Computed values

Within r²SCAN+rVV10, orthorhombic La$_2$AuGaSe$_5$ in Cmc2$_1$ is found to have a stiffness coefficient c$_{44}$ of 20.6 GPa, a stiffness coefficient c$_{55}$ of 31.5 GPa and a stiffness coefficient c$_{66}$ of 11.5 GPa. tetragonal Ba$_2$Pd$_5$P in I4mm was studied in r²SCAN, where its stiffness coefficient c$_{11}$ equals 118 GPa, its stiffness coefficient c$_{12}$ equals 79.0 GPa, its stiffness coefficient c$_{13}$ equals 61.5 GPa, its stiffness coefficient c$_{33}$ equals 119 GPa, its stiffness coefficient c$_{44}$ equals 27.8 GPa and its stiffness coefficient c$_{66}$ equals 24.3 GPa. orthorhombic Cd$_2$(OH)$_3$Cl in Pnma was studied in r²SCAN, where its stiffness coefficient c$_{44}$ equals 22.8 GPa, its stiffness coefficient c$_{55}$ equals 15.8 GPa and its stiffness coefficient c$_{66}$ equals 10.4 GPa. Within r²SCAN, tetragonal Y$_2$MgCBi in P4/mmm is found to have a stiffness coefficient c$_{11}$ of 163 GPa, a stiffness coefficient c$_{12}$ of 39.1 GPa, a stiffness coefficient c$_{13}$ of 44.3 GPa, a stiffness coefficient c$_{33}$ of 151 GPa, a stiffness coefficient c$_{44}$ of 62.1 GPa and a stiffness coefficient c$_{66}$ of 47.8 GPa. CdSb6S8I4 in P-1 was studied in r²SCAN+rVV10, where its stiffness coefficient c$_{44}$ equals 8.2 GPa, its stiffness coefficient c$_{55}$ equals 12.9 GPa, its stiffness coefficient c$_{66}$ equals 8.0 GPa, its stiffness coefficient c$_{14}$ equals 1.4 GPa, its stiffness coefficient c$_{15}$ equals -0.2 GPa and its stiffness coefficient c$_{16}$ equals -1.8 GPa. Within r²SCAN, orthorhombic Nb$_{11}$Mo in Cmmm is found to have a stiffness coefficient c$_{44}$ of 8.2 GPa, a stiffness coefficient c$_{55}$ of 6.0 GPa and a stiffness coefficient c$_{66}$ of 61.9 GPa. monoclinic Zn$_2$InRuO$_6$ in C2/c was studied in r²SCAN, where its stiffness coefficient c$_{46}$ equals 4.1 GPa. Within r²SCAN, hexagonal YNb$_2$B$_6$ in P6/mmm is found to have a stiffness coefficient c$_{11}$ of 546 GPa, a stiffness coefficient c$_{12}$ of 69.2 GPa, a stiffness coefficient c$_{13}$ of 152 GPa, a stiffness coefficient c$_{33}$ of 385 GPa and a stiffness coefficient c$_{44}$ of 222 GPa. monoclinic Sc$_3$In$_7$ in C2/m was studied in r²SCAN, where its stiffness coefficient c$_{11}$ equals 115 GPa, its stiffness coefficient c$_{12}$ equals 41.1 GPa, its stiffness coefficient c$_{13}$ equals 38.2 GPa, its stiffness coefficient c$_{22}$ equals 113 GPa, its stiffness coefficient c$_{23}$ equals 47.3 GPa and its stiffness coefficient c$_{33}$ equals 126 GPa. Within r²SCAN, monoclinic Ag$_2$CuF$_4$ in C2/m is found to have a stiffness coefficient c$_{11}$ of 107 GPa, a stiffness coefficient c$_{12}$ of 50.8 GPa, a stiffness coefficient c$_{13}$ of 92.2 GPa, a stiffness coefficient c$_{22}$ of 64.0 GPa, a stiffness coefficient c$_{23}$ of 46.7 GPa and a stiffness coefficient c$_{33}$ of 221 GPa. Within r²SCAN+rVV10, CoFeSe4 in P2/m is found to have a stiffness coefficient c$_{46}$ of -6.8 GPa. monoclinic Ga$_2$VMoO$_6$ in C2/c was studied in r²SCAN+U, where its stiffness coefficient c$_{46}$ equals -13.3 GPa.